compound; space group; system; theory; remark; result
diamond cubic elemental silicon; Fd3̄m, #227; gallium–vacancy pair (V_Si–Ga_Si), charge 0, spin 1/2, about Cs symmetry, nucleus: Ga with 3 Si at 2.37 to 2.38 Å, part of the defect, 4.06 Å from the atom with the most spin; DFT-HSE06; -; "net unpaired spin inside the atomic Voronoi polyhedron 0.002 electrons; d-orbital spin population in the atom's PAW sphere 0.002 electrons"
4H-carborundum; -; silicon antisite on the carbon site (Si_C), 4H polytype, charge +1, spin 1/2, on the quasi-cubic site of C, about C1 symmetry, nucleus: C with 4 Si at 1.85 to 1.90 Å, 3.18 Å from the atom with the most spin; r2SCAN on HSE06 geometries; -; net unpaired spin inside the atomic Voronoi polyhedron 0.032 electrons
zircon-type hafnium(IV) silicate; -; substitutional germanium impurity at the hafnium site (Ge_Hf), charge -1, spin 1/2, about C2v symmetry, nucleus: Si with 4 O at 1.62 to 1.63 Å, 3.7 Å from the atom with the most spin, mean of 2 alike; r2SCAN on HSE06 geometries; this charge is never the stable one; net unpaired spin inside the atomic Voronoi polyhedron 0.005 electrons
monoclinic HfO2; P21/c; Ni on Hf's site, charge +2, spin 1, about C1 symmetry, nucleus: Hf with 7 O at 2.02 to 2.33 Å, 2.33 Å from the atom with the most spin; DFT-HSE06; a lower, rearranged state exists; "net unpaired spin inside the atomic Voronoi polyhedron -0.019 electrons; site-projected net spin of s character (PAW sphere) -0.001 electrons; local p-channel spin population (PAW-sphere projection) -0.001 electrons; d-orbital spin population in the atom's PAW sphere -0.018 electrons"